Calculated properties

Formula, Space group, Theory, Result, expt.
CoK2CsH6, "R-3, No. 148", r2SCAN shifted to the HSE06 gap, direct absorption edge (α = 1 μm⁻¹) 4.52 eV; calculated offset of the absorption onset above the band gap 0.25 eV; direct absorption edge (α = 10 μm⁻¹) 5.93 eV; α_direct at λ = 589 nm 0.00 per μm; ideal solar conversion efficiency of a 0.5 micron thick PV cell without phonon-assisted absorption 0.0 %, -
AlMn3Hf2, "P63/mmc, No. 194", r2SCAN, mean Bader basin volume V_Bader of Hf 16.2 Å^3; mean Bader basin volume V_Bader of Mn 16.9 Å^3; mean Bader basin volume V_Bader of Al 14.3 Å^3, -
Sc5SbSe4, "Immm, No. 71", r2SCAN, interband part of Im ε(ω) at a photon energy of 0.5 eV 23; interband part of Im ε(ω) at a photon energy of 0.75 eV 7.4; interband part of Im ε(ω) at a photon energy of 1 eV 4.3; interband part of Im ε(ω) at a photon energy of 1.25 eV 3.3; interband part of Im ε(ω) at a photon energy of 1.5 eV 3.8; interband part of Im ε(ω) at a photon energy of 2 eV 3.7, -
GaSrSbO, "P63mc, No. 186", r2SCAN, heat of formation -1.65 eV per atom, -
InRb4AsCl12, "P4/mmm, No. 123", r2SCAN+rVV10 shifted to the HSE06 gap, ordinary index n_o at 589 nm (E ⊥ c) 2.04; index of refraction along c at a wavelength of 589 nm 2.31, -
PdGeF6, "R-3, No. 148", r2SCAN, conduction-band effective mass 20.00 m0, -
C26H40FeN2O2, "P-1, No. 2", r2SCAN with spin–orbit coupling, valence-band spin splitting 0.00 meV; VB spin-splitting coefficient α 0.00 eV Å; spin splitting of the conduction band 0.00 meV; k-linear conduction-band spin-splitting coefficient 0.00 eV Å, -
La3Si4, "Immm, No. 71", r2SCAN, CIELAB lightness L* 74; redness (a*) 0.00; b* coordinate in CIELAB colour space 10; chroma in the CIE L*a*b* colour space 10, -
Fe3SrCl12, "R3c, No. 161", r2SCAN+U+rVV10, volume 31.9 Å³/atom, -
ZnGa2Te4, P-42m, HSE06, calculated minimum direct energy gap 1.41 eV; calculated SOC-corrected band gap 1.08 eV; calculated minimum direct band gap with spin-orbit coupling 1.13 eV, "ZnGa2Te4 (defect chalcopyrite, I-4): band gap 1.35 eV (298 K, structure assignment uncertain), band gap 1.35 eV (298 K, structure uncertain)"
Ti4Cr3SrO12, "Im-3, No. 204", r2SCAN+U, heat of formation -2.91 eV per atom, -
OsHoB4, "Pbam, No. 55", r2SCAN, reflection dip wavelength λ_dip 700 nm; reflectivity at the dip wavelength 37 %, -
CrCaCs2Br6, "C2/m, No. 12", r2SCAN+U+rVV10, heat of formation -1.84 eV per atom, -
C14H26Mo2N3NaO17, "P1, No. 1", r2SCAN+U+rVV10, average partial charge on sodium by Bader partitioning 0.90 e; average partial charge on molybdenum by Bader partitioning 2.43 e; average partial charge on carbon by Bader partitioning 0.79 e; average partial charge on oxygen by Bader partitioning -1.19 e; average partial charge on nitrogen by Bader partitioning -1.09 e; average partial charge on hydrogen by Bader partitioning 0.25 e, -
K2ZrAs2, Ibam, r2SCAN+rVV10 shifted to the HSE06 gap, RI (long-wavelength limit) 2.58; electronic contribution to the dielectric constant 6.67; refractive index at 589 nm 2.33; optical anisotropy Δn in the long-wavelength limit 0.771; refractive-index anisotropy at 589 nm 0.685; direct absorption edge (α = 1 μm⁻¹) 1.47 eV, -
Ti5Co3, P4/mmm, r2SCAN, bulk modulus B 143 GPa, -
La3P2S, "P-3m1, No. 164", r2SCAN+rVV10, "resistivity × MFP, worst axis 31.0 ×10⁻¹⁶ Ω m²", -
PaCdCl6, "R-3, No. 148", r2SCAN+rVV10, m(Pa) 0.93 μB, -
HfTi3Sn2C2, P3m1, HSE06, calculated E_gap 0.00 eV, -
AuNi2Y6, "Immm, No. 71", r2SCAN, shortest Ni–Ni bond length 2.29 Å; shortest Y–Ni distance 2.74 Å; shortest Y–Au distance 2.99 Å, -
Mo2Nb2Ti5, "C2/m, No. 12", r2SCAN, bulk modulus B 146 GPa, -
Co2Nb2Ti3, "C2/m, No. 12", r2SCAN, shortest Ti–Co distance 2.41 Å; shortest Nb–Co distance 2.61 Å, -
AlMg2SbO6, "R3, No. 146", GW (G0W0 from r2SCAN), calculated minimum direct energy gap 6.42 eV; Z factor at the valence band edge 0.79; quasiparticle residue at the bottom of the conduction band 0.84; calculated SOC-corrected band gap 6.31 eV; calculated minimum direct band gap with spin-orbit coupling 6.42 eV, -
SnPt2, "I4/mmm, No. 139", r2SCAN, Re(ε) at 633 nm -3.2; ε_2 at 633 nm 15, -
URbI4, "C2/m, No. 12", r2SCAN+rVV10 shifted to the HSE06 gap, calculated offset of the absorption onset above the band gap 0.02 eV; direct absorption edge (α = 10 μm⁻¹) 3.20 eV; α_direct at λ = 589 nm 0.00 per μm; ideal solar conversion efficiency of a 0.5 micron thick PV cell without phonon-assisted absorption 15.6 %, -
Co2LaGe, "P63/mmc, No. 194", r2SCAN with spin–orbit coupling, magnetocrystalline anisotropy constant -2.18 MJ/m³; magnetocrystalline anisotropy energy -0.52 meV per magnetic atom; spin magnetization μ₀M 0.42 T, -
In3IrLa3Ge2, "P-62m, No. 189", r2SCAN, N(E_F) including spin-orbit coupling 0.26 per eV per atom, -
Cu2As4S3Cl2, "P21/m, No. 11", r2SCAN+rVV10 shifted to the HSE06 gap, RI (long-wavelength limit) 2.61; electronic contribution to the dielectric constant 6.82; refractive index at 589 nm 2.83; optical anisotropy Δn in the long-wavelength limit 0.127; refractive-index anisotropy at 589 nm 0.173; direct absorption edge (α = 1 μm⁻¹) 2.79 eV, -
PdCuSrF6, "P312, No. 149", r2SCAN, shortest Cu–F distance 2.03 Å; shortest Pd–F distance 2.17 Å; shortest Sr–F distance 2.44 Å, -
TaMgLaBaO6, "F-43m, No. 216", r2SCAN, conduction-band effective mass 11.00 m0, -
RuLa2, "Pnma, No. 62", r2SCAN, interband part of Im ε(ω) at a photon energy of 3 eV 18; interband part of Im ε(ω) at a photon energy of 5 eV 6.9, -
SnTi2ScC, "P4/mmm, No. 123", r2SCAN, n(Sc 3d) per atom summed over filled states 2.0; Sc 3d-band center vs. E_F (occupied states) -2.56 eV; n(Ti 3d) per atom summed over filled states 2.9; Ti 3d-band center vs. E_F (occupied states) -2.09 eV; n(Sn 5s) per atom summed over filled states 1.4; Sn 5s-band center vs. E_F (occupied states) -8.41 eV, -